First-principles data

| formula | symmetry | method | net spin moment [Bohr magnetons per atom] |
|---|---|---|---|
| ZrSc2CsTe2 | #123 | DFT (PBEsol) | 0.0 |
| Hg7Cu16RaGe8S32 | #111 | r2SCANh | 0.0 |
| Zn5Pt8Mg12 | #160 | DFT (r2SCAN) | 0.0 |
| Ta2Sb | P4/nmm | r2SCAN+D4 | 0.0 |